First-principles data

1. Sr2InNbO6 in P4/mmm, no. 123: HSE03 calculated smallest direct gap 2.929 eV